First-principles data

Q: What does PBEsol give for Si: silicon with 2 Pt and 2 H added, in charge state −2, structure e179a9?
A: The energy change from the start is -0.35 eV.